First-principles data

- AsGa₃InP₃ [No. 8], neutral P-on-Ga antisite (site 1 of 4), 32 atoms/cell: HSE06 hybrid DFT (remark: doubtful) theoretical max. energy gap near EF 0.820 eV
- Mg2Cd4HgSe7 [R3m], I substituting for Se (site 3 of 7), 1 in 28: DFT (PBEsol) theoretical max. energy gap near EF 0.517 eV, theoretical HOMO-LUMO gap 0.000 eV
- Cu₂O₄ScY [No. 164], Zn replacing Cu, 1/8 substitution: B1WC theoretical max. energy gap near EF 2.107 eV, total spin magnetic moment of the cell 1 Bohr magnetons, maximum site-projected spin moment 0.186 Bohr magnetons
- w-InN, Fe replacing In, 1/18 substitution: B3PW91 theoretical max. energy gap near EF 1.002 eV, theoretical HOMO-LUMO gap 1.002 eV, total spin magnetic moment of the cell 4.998 Bohr magnetons, maximum site-projected spin moment 3.971 Bohr magnetons; vs experiment: undoped InN (P63mc): band gap 0.69 eV